DFT results

Ga6P2AsSb3 in Pmm2, no. 25, in the In6P2AsSb3 lattice by PET-OMAD-S (machine-learned potential) => bulk modulus 19 GPa
ordered HgSe0.5S0.5 in P-4m2, no. 115 by GGA-PBEsol => bulk modulus 56 GPa